When Co2Pd3Ni3Ge8 (Pm) ((100)-plane biaxial strain: +1.6%, cell clamped out of plane) is calculated with PBE, the computed bandgap is 0.0 eV.